| Formula | Space group | System | Functional | Remark | Result |
|---|---|---|---|---|---|
| Ba1 Nb1 Sb2 | R-3m, No. 166 | - | LAK | doubtful: it includes the strain energy of another functional's geometry | ΔEf -0.43 eV per atom |
| C10H8N2S | P-1, No. 2 | external pressure of 4.5 GPa | TM | - | direction-averaged hole mass mh (harmonic mean) 2.598 mₑ |